Computed values

Task: estimate the r2SCAN+rVV10//rev-vdW-DF2 result for the reaction 7/4 CoSi2(s) + SiH3N(CH3)2(g) → 1/4 Si3N4(s) + 7/4 CoSi(s) + 2 SiC(s) + 9/2 H2(g) (remark: not checked against measurements).
Answer: ΔE_elec of reaction -1.90 eV, reaction free energy at 200 °C with each gas at 1 bar -4.12 eV, reaction free energy at 300 °C with each gas at 1 bar -4.44 eV and reaction free energy at 400 °C with each gas at 1 bar -4.76 eV

Q: What does r²SCAN give for an O atom (bonded to 2 In and 2 Zn; 2.87 Å from the defect) at interstitial H (charge +1; as a hydroxyl; nearest metals Zn at 2.2 Å, Zn at 2.4 Å, Zn at 2.5 Å, In at 2.6 Å and In at 2.7 Å) in a-InZnO (In:Zn = 1:1) (remark: not checked against measurements; a learned potential made the glass; includes a lasting rearrangement of the glass; without the cell's charged background, about 0.2 eV higher per unit of positive charge; with the core hole its sign may differ)?
A: The O 1s binding energy shift in the initial-state approximation, relative to the O mean in the pristine film is 0.04 eV and the ΔEB(O 1s, initial state) with respect to the same site in the defect-free cell is 0.01 eV.

Task: estimate the PBE0-D3(BJ)//ωB97X-D3(BJ) result for the gas-phase ion-pair formation e⁻ + Ta(NtBu)(NEt2)3 → Ta(NtBu)(NEt2)2⁻ + NEt2⁺ (rearranged) + e⁻ (remark: not checked against measurements).
Answer: thermochemical threshold Eth(0 K) 8.64 eV

Q: What does rev-vdW-DF2 give for CN adlayer on the Al/Co-terminated CoAl(110) surface (cell cross-section 0.91 nm^2) (remark: not checked against measurements; may be far too high, as forms that rebuild the surface were set aside)?
A: The average formation energy per adsorbate at a coverage of 12.1 nm⁻², relative to gas-phase CH₄, NH₃ and H₂ is 2.97 eV.